According to r2SCAN+U, TaW5O18(NO2) in Cmm2 has a magnetic moment per atom of 0.0 μB per atom.
At the r²SCAN level, the strontium magnesium platinum oxide SrMgPtO4 in Pnma shows a magnetic moment per atom of 0.0 μB per atom.
According to r²SCAN, the Ag-Hg compound AgHg3 in P-6m2 has a magnetic moment per atom of 0.0 μB per atom.
According to r2SCAN+rVV10, the bismuth telluride Bi2Te in P-3m1 has a magnetic moment per atom of 0.0 μB per atom.
According to r²SCAN, the Ag-Zn compound AgZn3 in Pmm2 has a magnetic moment per atom of 0.0 μB per atom.
At the vdW-DF-cx level, Sb3Te4 in R-3m shows a magnetic moment per atom of 0.0 μB per atom.
At the r2SCAN+rVV10 level, Mg11Zn(NO3)2(OH)14F8 in P1 shows a magnetic moment per atom of 0.0 μB per atom.
At the r2SCAN+U level, SrCrF4 in I4/mcm (remark: the magnetic order is undecided) shows a magnetic moment per atom of 0.7 μB per atom.
At the r²SCAN level, C15 HfCo2 in Fd-3m shows a magnetic moment per atom of 0.7 μB per atom.
According to r²SCAN, the scandium platinum silicide ScPtSi in Pnma has a magnetic moment per atom of 0.0 μB per atom.
According to r²SCAN, LiAl3P2S2 in P-4m2 has a magnetic moment per atom of 0.0 μB per atom.
According to r2SCAN+rVV10, the lithium beryllium gallium selenide LiBe2GaSe4 in Pc has a magnetic moment per atom of 0.0 μB per atom.